First-principles data

We ran r²SCAN+rVV10 on B-substituted GaN in the layered hexagonal phase, kept flat, with B at 4.17% cation-site occupancy (ε_xx = ε_yy = +2% referred to the wurtzite phase's (0001) plane, one SQS realization, Ga₄₆B₂N₄₈) and found that its average Bader charge of Ga is 1.70 e, its average Bader charge of B is 2.27 e and its average Bader charge of N is -1.72 e.
When a substitutional Ce impurity in diamond (C) (charge state +2, free-carrier scattering neglected, defect concentration 1 × 10²⁰ cm⁻³) is calculated with HSE06 (partly with r²SCAN force constants) + T-matrix and Boltzmann transport (remark: the same calculation in r2SCAN missed its lab check on dopants that give free carriers; from a small supercell, whose images affect the defect strongly), the k_L (T = 200 K) is 551 W/mK, the k_L (T = 400 K) is 377 W/mK and the k_L (T = 600 K) is 354 W/mK.
We ran r²SCAN ΔSCF on r²SCAN+rVV10 geometries on a Ti atom (bonded to 3 O and 5 C) of gaseous trimethoxo(pentamethylcyclopentadienyl)titanium (Ti(C5Me5)(OMe)3) (in the isolated-molecule limit) (remark: less sure for a transition metal in a compound) and found that its Ti 2p3/2 core-level shift with respect to Ti bound to 4 Cl atoms in gaseous TiCl₄ is -3.49 eV, its initial-state term of ΔE_B(Ti 2p3/2) relative to Ti attached to 4 Cl in TiCl₄ gas is -2.97 eV and its final-state term of ΔBE(Ti 2p3/2) vs. gas-phase TiCl₄ (reference Ti bonded to 4 Cl) is -0.52 eV.
When a polar o-phase (Pca21) HfO₂ (010) film with 6 layers of metal ions and vacuum on both sides (polar axis [001], no adsorbates) is calculated with r²SCAN+rVV10 (remark: not checked against measurements; rough), the triplet–singlet energy difference (positive when the singlet is lower) is 4.9 eV.
We ran RPBE on r²SCAN geometries on substitutional In on the Ru site at the maximum of the generalized stacking fault energy (GSFE) curve for 1/3[11̄00] slip on the (0001) plane in Ru (space group P6₃/mmc) (remark: not checked against measurements; the reference site may not be converged) and found that its E_seg at the site nearest the fault plane, negative for binding is -0.806 eV.
When an In atom (bonded to 6 O; 3.61 Å from the defect) at an O vacancy (charge 0; the missing O was bonded to 2 In and 1 Ga; nearest metals Ga at 1.6 Å, In at 2.2 Å, In at 2.6 Å, Ga at 3.0 Å and In at 3.6 Å) in amorphous In-Ga-O with In:Ga = 3:1 is calculated with r²SCAN (remark: not checked against measurements; a learned potential made the glass; with the core hole its sign may differ), the initial-state In 1s core-level shift (CLS) from the mean In binding energy in the defect-free film is -0.27 eV and the initial-state contribution to the In 1s binding energy shift, referenced to the same atom with no defect present is 0.00 eV.
When Cu replacing W in 2H-WS₂ is calculated with HSE06 (remark: a lower state may be missing; this method missed its lab check on levels), the ZPL position for hole capture by a center of charge -2 is 1.17 eV, the Franck–Condon shift for hole capture at charge -2 is 0.05 eV, the emission peak energy for radiative hole capture in charge state -2 is 1.12 eV and the FWHM at 300 K of the luminescence from hole capture by a centre of charge -2 is 0.12 eV.
We ran PBEsol + Kubo-Greenwood on O atoms dispersed at random in the lattice interstices of Rh (space group Fm3̄m) (mean over directions with stationary atoms, 2.9 defects for every 100 sites of the host lattice) (remark: not checked against measurements) and found that its residual (zero-temperature) resistivity is 10.9 micro-ohm cm and its concentration-normalised residual resistivity of the defects is 3.8 μΩ cm per % of sites.
We ran LAK on r²SCAN geometries on an H atom (no metal; nearest O at 2.91 and 3.33 Å; H at 0.747 Å) at an O vacancy holding two H (charge +1; as H2; the missing O was bonded to 1 Ga and 2 Zn; nearest metals Ga at 1.8 Å, Zn at 2.6 Å, Zn at 2.8 Å, In at 3.1 Å and Ga at 3.7 Å) in reduced-density amorphous InGaZnO₄ (ρ = 4.75 g cm⁻³) (remark: not checked against measurements; a learned potential made the glass; the structure isn't a minimum in HSE06; this form is never the stable one in HSE06) and found that its ¹H isotropic hyperfine coupling constant is 4.1 MHz, its smallest-magnitude principal value of the ¹H hyperfine tensor is 2.4 MHz, its A_mid(¹H) (hyperfine principal value of intermediate magnitude) is 3.2 MHz and its principal hyperfine parameter A_ii of ¹H (largest in magnitude) is 6.5 MHz.
We ran rev-vdW-DF2 on the NH₂ adsorbate on Mo(110) and found that its nearest surface Mo distance from adsorbate N is 2.17 Å and its length of the N–H bond in the adsorbed state is 1.02 Å.
We ran HSE06 on r²SCAN+rVV10 geometries on wurtzite AlN with Ge on 18.8% of the cation sites and compensating vacancies on 6.25% of the cation sites (stress-free, one quasi-random Al36Ge9N48 cell, uniform polarization reversal through the layered hexagonal structure) (remark: not checked against measurements) and found that its ferroelectric switching barrier is 223.4 meV per formula unit.
When the gas-phase dissociation MgCp → Mg + Cp is calculated with CCSD(T)//ωB97X-D3(BJ) (remark: not checked against measurements), the bond cleavage energy at 0 K is 1.99 eV.